r²SCAN+D3(BJ) gives MgSnO₂ (Imma) an average volume per atom of 16.3 Å3/atom.